1. MgMnO2 (P4/mmm): PET-OMat-S (machine-learned potential) (remark: not the ground state) mean atomic volume 11.1 Å^3/atom